| compound | space group | system | functional | refractive index at 589 nm including excitonic effects | lab value |
|---|---|---|---|---|---|
| Ba2ZrGeO6 | P4/mmm | P4/mmm ordering, 67% unlike pairs | HSE06+BSE | 2.142 | - |
| cubic double perovskite ScPb2TaO6 | - | under 12 GPa pressure | HSE06+BSE | 2.656 | ScPb2TaO6 (perovskite) at ambient pressure: refractive index = 2.589 (single crystal, at 457 nm, prism critical angle) |
| MgGa2O4 | Cmce | - | HSE06+BSE | 1.923 | MgGa2O4 (spinel, Fd-3m): refractive index = 2 (single crystal, at 300 nm, ellipsometry) |
| SrPbSnO4 (strontium lead tin oxide) | Cmcm | - | evGW0+BSE | 2.535 | - |
| Ga2BN3 | Imm2 | under 10 GPa pressure | G0W0+BSE | 2.389 | - |
| Mg2HfGeO6 | R3 | [0001] axis strained uniaxially by +2.4% | HSE06+BSE | 2.006 | - |
| mercurous iodide | I4/mmm | under 1 GPa pressure | G0W0+BSE | 3.437 | - |
| Sr2MgH6 (strontium magnesium hydride) | P-3m1 | [11-20] axis strained uniaxially by +1% | HSE06+BSE | 2.358 | - |
| magnesium metagermanate ilmenite | - | -1.5% strain along [1-100], no Poisson relaxation | HSE06+BSE | 1.890 | unstrained MgGeO3 (phase not stated): refractive index = 1.759 (at 589 nm, greatest principal value) |
| rhombohedral Ba2BiTaO6 | - | shear strain of +3.6% between the [1-100] and [0001] directions | HSE06+BSE | 2.456 | - |
| Be2ZnSe2Te | I-4m2 | - | G0W0+BSE | 2.744 | - |
| zirconia | Pca2_1 | - | HSE06+BSE | 2.341 | ZrO2 (phase not stated): refractive index = 2.1 (at 633 nm) |